Simulation summary

zinc-blende gallium monoarsenide [#216], N substitutional on As complexed with a Se substitutional on As, charge state 0, total spin 1/2, point group approx. Cs / DD-PBE0 on HSE06 geometries (remark: this charge is never the stable one; the cell is far too small for this state) / net spin on all the As atoms 0.39 electrons / net spin on all the Ga atoms 0.54 electrons / net spin on all the N atoms 0.06 electrons / net spin on all the Se atoms 0.02 electrons